Rb2CdO2 (Pbcn) / r²SCAN / heat of formation: -1.25 eV per atom
rhombohedral PuSr3Ba3O8 (No. 166) / HSE / computed minimum direct band gap: 3.31 eV
Y2ZnPtO6 (P21/c) / r²SCAN / elastic modulus c46: -3.4 GPa
monoclinic InZnPbBr5 (No. 15) / r2SCAN+rVV10 / computed minimum direct band gap: 3.25 eV / computed band gap with SOC: 2.67 eV